Np2BrF6 in C2/m / r²SCAN / effective density of states in the valence band at 300 K: 1e+21 per cm³ / E(VB) − E(VB−1) in the spin channel of the valence-band maximum: 0.26 eV / energy separation between the spin-up and spin-down valence-band maxima: 1.60 eV
Ba4Ag3Au in Pm / r²SCAN / free-carrier plasma frequency: 2.54 eV / rms Fermi velocity ⟨v_F²⟩^(1/2): 3.68 ×10⁵ m/s / ρ_0λ product: 29.7 ×10⁻¹⁶ Ω m² / lowest Drude plasma frequency: 2.33 eV / largest intraband plasma frequency: 2.80 eV / ρλ along the most favorable axis: 25.4 ×10⁻¹⁶ Ω m²
In3Se in Imm2, no. 44 / r2SCAN+rVV10 / V/N: 27 Å3/atom
Cl4GaZn in P-1, no. 2 / r2SCAN+rVV10 / in-plane conduction-band effective mass: 0.72 m₀ / electron density-of-states effective mass: 1.8 m₀ / conduction-band effective DOS at 300 K: 5.8e+19 per cm³ / energy difference between the first and second conduction bands: 0.29 eV / m_h: 6.4 m₀ / in-plane hole effective mass m*_h,∥: 8.1 m₀
Br5Cs2OPa in I4mm, no. 107 / r2SCAN+rVV10 / nearest-neighbour bond length d(Pa–O): 1.83 angstrom / nearest-neighbour bond length d(Pa–Br): 2.78 angstrom / nearest-neighbour bond length d(Cs–Br): 3.81 angstrom
SrCu2In4 in Pnma / r²SCAN / free-carrier plasma frequency: 4.47 eV / rms Fermi velocity ⟨v_F²⟩^(1/2): 7.40 ×10⁵ m/s / ρ_0λ product: 19.3 ×10⁻¹⁶ Ω m² / lowest Drude plasma frequency: 3.49 eV / largest intraband plasma frequency: 5.48 eV / ρλ along the most favorable axis: 13.1 ×10⁻¹⁶ Ω m²
Ag5Au4Al2 in P2/m / r²SCAN / EFG tensor eigenvalue V_zz for Al: -0.97 ×10²¹ V/m² / electric field gradient asymmetry η at the aluminum nucleus: 0.82 / modulus of the aluminum nuclear quadrupole coupling e²Qq/h: 3.44 MHz / highest ν_NQR(Al): 0.937 MHz
PtSn5 in I4/mcm, no. 140 / r²SCAN / V/N: 26 Å3/atom
B2O6ScTl in R-3, no. 148 / r2SCAN shifted to the HSE06 gap / n(E ⊥ c) at 589 nm: 2.02 / refractive index n in the crystallographic c direction at λ = 589 nm: 1.91
Cu6InO8 in Fm-3m, no. 225 / r²SCAN / density of states at the Fermi energy: 0.15 per eV per atom
AmTe in Fm-3m / r2SCAN+rVV10 / nearest-neighbour bond length d(Am–Te): 3.21 angstrom
UZrRh6 in P4/mmm / r²SCAN / reflectivity (450 nm): 56 % / reflectivity (550 nm): 47 % / reflectivity (633 nm): 55 % / reflectivity (650 nm): 57 %